Computed values

With r2SCAN+rVV10, we obtain for the etch step (*Si)SiCl3 + Cl(g) → *Si• + SiCl4(g) (Cl• breaking the last Si-Si back bond; once the site has reacted with 2 Cl2) on Si(100)-(2×1) passivated with one Cl per dimer atom (two per dimer) (cell area 1.18 nm²) (remark: includes the strain of a crowded layer) a zero-point correction to the activation barrier (from the adsorbed state) of -0.01 eV.
Calculations on F atom loss from gaseous MoHF2 to form MoHF with r2SCAN-D4//ωB97X-D3(BJ) (remark: not checked against measurements) yield a bond dissociation energy at 0 K of 5.36 eV.
Calculations on the bond-breaking step that turns adsorbed CH3CHCH into adsorbed CH2CHCH plus hydrogen adatom on N/Ti-terminated TiN(100) with harmonic transition-state theory on r2SCAN+rVV10//rev-vdW-DF2 (remark: the same calculation in rev-vdW-DF2 missed its lab check on barriers) yield a log10 of the forward rate constant in s⁻¹ (200 °C) of -0.8, a log10 of the forward rate constant in s⁻¹ (300 °C) of 1.4, a log10 of the forward rate constant in s⁻¹ (400 °C) of 2.9 and a log10 of the backward rate constant in s⁻¹ (300 °C, per site at unit coverages) of 7.4.
Calculations on C substituting for Si at the coincidence interface of tetragonal MoSi2(110) with Si-terminated 3C-SiC(111) (one solute per 0.71 nm² of interface, lattice-matched at 4:9 surface cells with a 0.1° twist, mismatch strain of -2% and -2.3% taken up by SiC) with PBEsol (remark: the same calculation in r2SCAN missed its lab check; an idealized interface, with no sites tried inside the SiC; a lower, rearranged form isn't counted) yield a Rice-Wang change in the work of separation per solute atom (negative if embrittling) (solute on the MoSi2 fracture surface) of 0.06 eV.
Calculations on a Rh substitutional in diamond-cubic Ge (charge state -1) with HSE06 (partly with r2SCAN force constants) + T-matrix (remark: not checked against measurements; rough, as its electronic state depends on the k-points; rough, as an atom is too loosely held to be harmonic; the force constants are rough) yield a resonant phonon-scattering frequency of 0.70 THz.
Calculations on the dissociation of adsorbed SiH into adsorbed H and Si on Ru(10-15) with optB88-vdW//rev-vdW-DF2 (remark: not checked against measurements) yield a reaction energy (each species adsorbed separately) of -0.43 eV.
Calculations on a surface W atom (bonded to 10 W, and to N and C of the adsorbate; 0.1 Å above the adsorbate-free surface's top heavy atom) beside reacted Hf(NMe2)4 (split into C8H23HfN4 (on W) and H (on W)) on bare W(110) (coverage 0.88 per nm²) with r2SCAN ΔSCF on r2SCAN+rVV10 geometries (remark: its lab check passed, but had no case like this; other products may be lower) yield a core-level W 4f7/2 binding energy (from the Fermi level, calibrated to one measured line) of 31.42 eV, a core-level W 4f7/2 binding-energy shift (relative to the substrate's own line) of 0.03 eV, an initial-state part of the W 4f7/2 shift (relative to the substrate's own line) of 0.11 eV and a final-state (screening) part of the W 4f7/2 shift (relative to the substrate's own line) of -0.08 eV.
With LDA, we obtain for TiO2 (anatase, 8 f.u. cell, 4 Hf in place of Ti) (SG P21, 1 SQS cell, unstressed, ideal-anatase axes a ≤ b) (remark: the same calculation in r2SCAN+rVV10 missed its lab check; the cell is polar, so this may be a frozen ferroelectric's response) a soft-mode frequency along a of 29 cm-1, a soft-mode frequency along b of 29 cm-1, a soft-mode frequency along c of 346 cm-1, a soft-mode share of the ionic permittivity along a of 0.16, a soft-mode share of the ionic permittivity along b of 0.16 and a soft-mode share of the ionic permittivity along c of 0.24.
Calculations on an O atom (bonded to 1 In, 2 Ga and 1 Zn at 1.89 to 2.27 Å) in amorphous InGaZnO4 generated with a cooling rate of 270 K/ps (quenched sample no. 6, free of defects) with r2SCAN with semicore states (remark: such values missed their lab check; a learned potential made the glass) yield a quadrupole coupling C_Q of ¹⁷O of 1.78 MHz.
Calculations on a single scandium atom adsorbed on the Al-terminated (111) facet of Al2Sc in the C15 phase (ideal surface with the energetically preferred termination) with r2SCAN (remark: not checked against measurements; uses lower magnetic states in which it wasn't relaxed) yield an effective formation energy (against the bulk, stoichiometric crystal at 300 °C) of 0.41 eV.
With RPBE + defect scattering theory, we obtain for a Cl interstitial in orthorhombic ZrAl intermetallic (space group Cmcm, #63) (remark: not checked against measurements) a residual resistivity in the dilute limit (averaged over directions) of 27.0 μΩ cm per at.%.
With CCSD(T)//ωB97X-D3(BJ), we obtain for the dissociation of gaseous Cr(PF3) into Cr and PF3 (remark: not checked against measurements) a bond dissociation energy at 0 K of 0.04 eV.
With ωB97M-V//ωB97X-D3(BJ), we obtain for gas-phase negative ion formation via e⁻ + SnF(OH)3 → Sn(OH)3⁻ + F (remark: not checked against measurements) a thermochemical threshold energy at 0 K of 1.79 eV.
Calculations on the product complex of the gas-phase ligand exchange Ir(acac)(CO)2 + SiH2Cl2 → IrCl(CO)2 + SiH2ClOC(CH3)(CHC(CH3)(O)) (singlet; acac: acetylacetonate) with ωB97X-D3(BJ) yield a Ir-O distance (bond that the reaction breaks) of 3.46 Å, a Ir-O Mayer bond order (bond that the reaction breaks) of 0.00, a Si-Cl distance (bond that the reaction breaks) of 3.41 Å, a Si-Cl Mayer bond order (bond that the reaction breaks) of 0.06, a Ir-Cl distance (bond that the reaction forms) of 2.35 Å and a Ir-Cl Mayer bond order (bond that the reaction forms) of 0.64.
With G0W0@r2SCAN + r2SCAN relaxation energies, we obtain for a Mo dopant on a C site in 4H-SiC (Wyckoff 2b site, 4-fold coordinated by Si, mean neighbour distance 1.88 Å) (remark: less sure for a partly filled d or f shell; the host's gap may be too narrow; not converged with the cell's size; not checked against measurements) a transition level above valence band (+2/+1) of 1.36 eV, a transition level above valence band (+1/0) of 1.82 eV and a transition level above valence band (0/-1) of 3.19 eV.
Calculations on an In atom (neighbours O at 2.09, 2.14, 2.20, 2.24, 2.24 and 2.34 Å; nearest metal Ga at 2.95 Å; 4.74 Å from the defect) at an O vacancy (charge +1; the missing O was bonded to 1 In, 1 Ga and 1 Zn; nearest metals Ga at 1.9 Å, Zn at 2.0 Å, In at 2.6 Å, In at 3.1 Å and Ga at 3.4 Å) in amorphous InGaZnO_x (In/Ga/Zn molar ratio 1/2/1) with HSE06 on r2SCAN geometries (remark: a learned potential made the glass; this form is never the stable one in HSE06) yield a net s spin on the atom (in its PAW sphere) of 0.005 electrons, a net p spin on the atom (in its PAW sphere) of 0.002 electrons and a net d spin on the atom (in its PAW sphere) of 0.000 electrons.
With rev-vdW-DF2//r2SCAN+rVV10, we obtain for the reaction O-H* + Ru(EtCp)(dmpd) → O-Ru(EtCp)* + Hdmpd (Ru(EtCp)(dmpd) = (2,4-dimethylpentadienyl)(ethylcyclopentadienyl)ruthenium) at a full inhibitor layer of acetic acid (bound by AcOH + OH* → C2H3O2* + H2O; 3.4 per nm²) on amorphous SiO2 with 4.1 OH/nm² (supercell area of 1.45 nm²) (remark: not checked against measurements; one patch of a glass that a learned potential made; the slab has a lower form) a reaction energy (from the separated reactants to the adsorbed products) of 0.88 eV and a reaction energy (from the separated reactants to the separated products) of 1.56 eV.
Calculations on the gas-phase dissociative ionization e⁻ + AlEt → Al + C2H5⁺ + 2 e⁻ with r2SCAN-D4//ωB97X-D3(BJ) (remark: not checked against measurements) yield a thermochemical threshold energy at 0 K of 10.77 eV.
With ωB97M-V/SMD//B3LYP-D4, we obtain for the aqueous reaction Si(OH)2F-NHSiH3 + HF + H3O⁺ (Si–N cleavage, silicon nitride cluster model) (reactants plus 3 explicit H2O, preformed etchant complex conc. 1 M, associative mechanism) (remark: this method missed its lab check; the change with temperature is unreliable; ωB97M-V's Si-N barriers are far below those from measured etch rates) a Gibbs energy barrier at 80 °C (largest rise from the reactants or any minimum reached first) of 48.1 kJ/mol and a log10 of the Eyring rate per bond in s⁻¹ (80 °C, 1 mol/L of preassociated etchant) of 5.8.
With PBE0-D3(BJ), we obtain for gaseous Li(hfac) (hfac: hexafluoroacetylacetonato) a Li-O distance (centre to ligand) of 1.794 Å, an intrinsic atomic orbital charge on the central Li of 0.88 e and a Bader charge on the central Li of 0.92 e.
Calculations on the initial uptake of (tert-butylimido)tris(dimethylamido)tantalum after the inhibitor (dimethylamino)trimethylsilane (100 Pa; a full layer wherever it stays) on bare W(110) versus amorphous Si3N4 with 4.3 NH2 and 4.3 NH per nm² (precursor partial pressure 10 Pa) with transition-state theory on optB88-vdW//r2SCAN+rVV10 (no better than guessing on published processes) (remark: r2SCAN+rVV10 missed its lab check on sticking probabilities; first steps on ideal surfaces, not a film's selectivity; one patch of a glass that a learned potential made; the slab has a lower form; this approach missed its lab check on selectivity; uptake on W(110) is rough) yield a log10 of the uptake rate on W(110) over that on Si3N4 (150 °C) of -16.4, a log10 of the uptake rate on W(110) over that on Si3N4 (250 °C) of -14.5 and a log10 of the uptake rate on W(110) over that on Si3N4 (350 °C) of -12.6.
Calculations on the gas-phase dissociative electron attachment e⁻ + SiCl3(NHtBu) → SiCl3 + NHtBu⁻ with B2GP-PLYP-D3(BJ)//ωB97X-D3(BJ) (remark: not checked against measurements) yield a thermochemical threshold energy at 0 K of 3.75 eV.
Calculations on the reaction [C6H5N]H* + HfCl4 → [C6H5N]HfCl3* + HCl at a full inhibitor layer of aniline (bound by aniline + OH* → C6H6N* + H2O; 3.9 per nm²) on amorphous Ta2O5 with 4.7 OH per nm² (1.27 nm² cell) with HSE06-D3(BJ)//r2SCAN+rVV10 (remark: not checked against measurements; one patch of a glass that a learned potential made; the slab has a lower form) yield a transition-state energy (relative to the separated reactants) of 1.29 eV, an activation barrier (from the adsorbed state) of 2.02 eV, a reaction energy (from the separated reactants to the adsorbed products) of 1.02 eV and a reaction energy (from the separated reactants to the separated products) of 1.05 eV.
Calculations on the gas-phase dissociative ionization e⁻ + allyl → C2H3⁺ + CH2 + 2 e⁻ (parent molecule: allyl radical) with ωB97M-V//ωB97X-D3(BJ) (remark: not checked against measurements) yield a thermochemical threshold energy at 0 K of 13.80 eV.